Calculations on CaIn$_2$Te in No. 139 with DFT-PBEsol yield a calculated density of 5.95 g/cm^3 and a density of states at the Fermi energy of 0.37 per eV per atom.
With r2SCAN+rVV10, we obtain for YOBr in P4/nmm a calculated density of 5.08 g/cm^3 and a cohesive energy of 6.16 eV atom⁻¹.
Calculations on sodium tetratitanate in No. 12 with DFT (r2SCAN) yield a calculated density of 3.63 g/cm^3, an energy relative to the most stable decomposition products of 14 meV/atom and a cohesive energy of 6.17 eV atom⁻¹.
With r2SCAN+U, we obtain for hexagonal FeInO$_3$ a calculated density of 6.14 g/cm^3 and an energy relative to the most stable decomposition products of 12 meV/atom.
With DFT (r2SCAN), we obtain for LiPdZnGe in F-43m a calculated density of 7.40 g/cm^3, an energy relative to the most stable decomposition products of 116 meV/atom, a cohesive energy of 3.11 eV atom⁻¹ and a density of states at the Fermi energy of 0.25 per eV per atom.
With r2SCAN+rVV10, we obtain for elpasolite K$_2$NaInF$_6$ a calculated density of 3.59 g/cm^3, an energy relative to the most stable decomposition products of 10 meV/atom and a cohesive energy of 4.12 eV atom⁻¹.
In experiments on CuAlO2 (R-3m), the density is 5.104 g/cm³ (rhombohedral, X-ray). Calculations on 3R-cuprous aluminate with vdW-DF-cx yield a calculated density of 5.09 g/cm^3 and an energy relative to the most stable decomposition products of -31 meV/atom.
With r2SCAN+rVV10, we obtain for CsCl-type LaHg a calculated density of 9.73 g/cm^3, an energy relative to the most stable decomposition products of -36 meV/atom, a cohesive energy of 3.08 eV atom⁻¹ and a density of states at the Fermi energy of 1.02 per eV per atom.